## Pd at the Σ11 (113)[1-10] symmetric tilt grain boundary in fcc Ir, one solute atom per 0.86 nm²
DFT-PBEsol results
remark: the same calculation in r2SCAN missed its lab check
solute segregation energy to the lowest-energy site from a substitutional site in bulk Ir (negative if bound): -0.22 eV